When Ir(C2H4)Cp adsorbed on Ir(111) is calculated with rev-vdW-DF2, the nearest-neighbor distance from adsorbate Ir to surface Ir is 2.42 angstrom, the minimum bond length from adsorbed-species carbon to surface iridium is 2.11 angstrom, the longest Ir-C bond length in the adsorbate is 2.15 angstrom and the maximum C-C bond length within the adsorbate is 1.52 angstrom.